DFT results

Calculations on O6 Sb1 Sr2 Ta1 (space group No. 12) (P = 6 GPa) with r2SCAN meta-GGA yield an enthalpy difference with respect to the R3̄ structure of -2.050 meV per atom.